Computed values

* BaNi4O8 (space group R-3m), Be substituting for O (site 1 of 2), 1 in 16: r2SCAN volume change per atom 0.093 %
* NiRb₂Sb₂ (space group Cmcm), (100) surface, 14.7 Å thick: r2SCAN surface energy 0.24 J/m²